First-principles data

| Compound | System | Method | Remark | Fermi contact hyperfine coupling a_iso of ¹⁷O [MHz] | ¹⁷O dipolar hyperfine coupling T (A∥ = a_iso + 2T) [MHz] | Quadrupolar coupling constant χ of oxygen-17 [MHz] | Nuclear quadrupole coupling asymmetry η | N↑ − N↓ in the atom's Voronoi cell [electrons] | Atomic s spin population ρs (PAW sphere) [electrons] |
|---|---|---|---|---|---|---|---|---|---|
| 4H-SiC | O interstitial adjacent to substitutional S on the C site, 4H polytype, charge +1, spin 1/2, on the quasi-cubic site of C, about C1 symmetry, nucleus: O with 3 Si at 1.67 to 1.78 Å, part of the defect, 2.1 Å from the atom with the most spin | HSE06 | this charge is never the stable one | -88.8 | -20.0 | 4.73 | 0.54 | 0.118 | 0.010 |